First-principles data

diamond cubic silicon, Al_{Si}–O_{i}, charge 0, spin 1/2, about Cs symmetry, nucleus: Si with 4 Si at 2.35 to 2.36 Å, 5.74 Å from the atom with the most spin / DD-PBE0 on HSE06 geometries (remark: this charge is never the stable one; probably depends on the cell's size; sensitive to the k-mesh) / net spin on the atom (in its Voronoi cell): 0.015 electrons
4H-silicon carbide, O_{C}–O_{C}, 4H polytype, charge -1, spin 1/2, on the hexagonal site of C and the hexagonal site of C, about C1 symmetry, nucleus: Si with 1 O at 1.86 Å and 3 C at 1.92 to 1.94 Å, with the most spin / HSE06 / net spin on the atom (in its Voronoi cell): 0.241 electrons / net s spin on the atom (in its PAW sphere): 0.029 electrons / net p spin on the atom (in its PAW sphere): 0.068 electrons / net d spin on the atom (in its PAW sphere): 0.015 electrons